Calculated properties

## gaseous Ni(MeCp)(allyl), name: (allyl)(methylcyclopentadienyl)nickel
ωB97M-V without VV10//ωB97X-D3(BJ) results
remark: not checked against measurements
static electronic polarizability (α_xx + α_yy + α_zz)/3: 19.0 Å3

## one Ir atom on free-standing monolayer 1H-WSe2 with two neighbouring empty Se columns
HSE06+rVV10 on r2SCAN+rVV10 geometries results
remark: not checked against measurements; the top is a crossing of two electronic states; assumes that the spin changes freely; leaving the opening costs more
ΔE‡ for passage through the sheet, relative to the landing site: 0.11 eV
ΔE‡ for passage through the sheet from the most stable site: 0.37 eV